With optB88-vdW, we obtain for TaNbWS6 [No. 8] (remark: doubtful: the average over energy may be far from the value at the Fermi level itself, and can even change the other way) an electronic DOS in a window of about ±0.4 eV centered on the Fermi energy of 0.385 states/eV per atom.
With PBE, we obtain for ordered Sn0.375Ge0.625 [No. 146] an electronic DOS in a window of about ±0.4 eV centered on the Fermi energy of 0.396 states/eV per atom.
Calculations on GaAlNP [No. 160] with PBE (remark: without LO-TO splitting) yield a highest-frequency Γ mode without LO–TO splitting of 652 cm^-1.
Calculations on a (10-10) slab of ordered Sn0.5Ge0.5 [No. 186] (3.7 Å film, hydrogen-capped) with LDA yield a film thickness t between the outermost non-hydrogen atom centers of 1.194 Å and a smallest separation between two non-hydrogen atoms of 2.584 Å.